Simulation summary

Sn2SeS3 (space group R-3m) by B1WC -> calculated energy band gap 1.6 eV